{"formula": "the reaction Zr(CH3CH(CH2)CH3)Cl3* → Zr(CH3C(CH2)CH3)Cl3* + H* on Al-terminated D023-ZrAl3(110)", "xc": "optB88-vdW//rev-vdW-DF2", "remark": "this method puts whole depositions too far uphill", "reaction energy relative to isolated adsorbed species, without coadsorbate interactions [eV]": 0.03}
{"formula": "clean copper (110) surface", "case": "ordered monolayer of the carboxylic acid C11H5F17O2 (R-COOH → RCOO* + ½ H2, R = 1H,1H,2H,2H-perfluorodecyl)", "xc": "optB88-vdW on rev-vdW-DF2 geometries", "remark": "this kind of calculation missed its lab check", "grafting density σ with minimum energy per molecule (σ = 2.79, 3.19 or 3.72) [molecules/nm²]": 2.79}
{"formula": "diamond (C)", "case": "substitutional tungsten impurity, charge state -1, 1 unpaired electron", "xc": "DFT-r2SCAN", "remark": "rough, as its electronic state depends on the k-points; the force constants are rough", "on-site spring constant k_min of tungsten in the most compliant direction [eV/Å²]": 48.2, "on-site IFC of W (intermediate axis) [eV/Å²]": 49.5, "maximum principal value of the onsite force-constant tensor Φ_ii of the tungsten atom [eV/Å²]": 57.9}
{"formula": "Sn at the coincidence interface of Ru(0001) with two sheets of graphene", "case": "interfacial area of 0.82 nm² per solute, 13:16 surface-cell matching, rotated 13.9°, strains of -1% and -1% applied to the graphene", "xc": "RPBE+D4", "remark": "the same calculation in r2SCAN missed its lab check; an idealized interface, with no sites tried inside the graphene; its dispersion energy is unsure; its electronic state is unsure", "Rice-Wang strengthening energy per solute atom (positive = strengthening, negative = embrittling), solute remaining on the Ru surface [eV]": -0.55}